DFT results

MnTiN (P4/nmm, no. 129) | r2SCAN | compression modulus 156 GPa